Calculated properties

Within r2SCAN, Ag4 Co3 Cu5 (P3m1) is found to have a D(E) averaged from about 0.4 eV below to about 0.4 eV above E_F of 0.465 states/eV per atom, a near-E_F spin polarization of -43.75 % and a largest local magnetic moment (spin contribution) of 2.061 μ_B. Within r2SCAN+rVV10, SnGeTe3 (P-31m) is found to have a calculated density of 5.982 g/cm^3, a ⟨d_NN⟩ of 2.656 Å, a unit-cell edge length a of 7.163 Å, a lattice constant c of 7.173 Å and a mean separation ⟨d⟩ between germanium and its 4 closest neighbors of 2.547 Å.